Simulation summary

Crystal & System & Functional & Remark & Surface segregation energy from a substitutional site in bulk Rh, solute left at its as-cleaved site (negative if bound) [eV] \\
\hline
Al at the Σ5 (001) twist boundary in face-centred cubic Rh & area per solute atom of 0.72 nm² & r²SCAN & not checked against measurements & -0.14 \\